Crystal	Symmetry	Case	Theory	Result
MnNa2P2O7	P-1, no. 2	magnesium-for-sodium substitution (5-fold site), substituted fraction x = 1/8	HSE06	theoretical widest gap near the Fermi level 3.818 eV; theoretical gap between filled and empty levels 0.732 eV; net spin moment of the cell 19 μB; largest spin moment on one atom 4.469 μB
Si7C	I-42m, no. 121	-	DD-RSH-CAM	theoretical widest gap near the Fermi level 0.852 eV; theoretical gap between filled and empty levels 0.852 eV
NaBrF2	P63/mmc, no. 194	iodine-for-bromine substitution, substituted fraction x = 1/8	revTPSS	theoretical widest gap near the Fermi level 1.299 eV; theoretical gap between filled and empty levels 1.299 eV
SnGe2SiO8	Cmmm, no. 65	neutral vacant oxygen site (next to 2 Ge and 1 Sn), 24-atom supercell	BLYP+D3	theoretical widest gap near the Fermi level 2.079 eV; theoretical gap between filled and empty levels 2.079 eV